(101) surface of α-cristobalite SiO2 with 4.9 Q³ silanols per nm², reaction O-AlH2(NMe3)* + NH3 → O-AlH(NH2)(NMe3)* + H2 (co-reactant's ligand exchange; following O-H* + AlH3(NMe3) → O-AlH2(NMe3)* + H2; the grafted Al is bonded to one O of the surface), 1.63 nm² supercell | transition-state theory on r2SCAN+rVV10 (remark: this method missed its lab check on barriers; a barrierless path may exist) | log10 of the rate constant of crossing the barrier in s⁻¹ (from the adsorbed state, 300 °C) 8.4 | log10 of the rate constant of crossing the barrier in s⁻¹ (from the adsorbed state, 400 °C) 9.0